Computed values

Crystal	Space group	System	Functional	Result
rhombohedral titanium zirconium molybdenum carbide Ti₂ZrMoC₄(112̄0) surface	R3m	6.2 Å film	r²SCAN+D3(BJ)	work function Φ 3.49 eV
orthorhombic lithium zirconium oxide (Li₂ZrO₃)	Cmmm	(010) surface plane, 4.7 Å film	PBEsol	IP 5.80 eV
cubic scandium platinum selenide Sc₂Pt₂Se₇	Fd3̄m	-	PBEsol	cell volume per atom 21.6 A^3/atom
tetragonal lithium calcium arsenide LiCaAs	P4/nmm	-	HSE06	theoretical bandgap 1.71 eV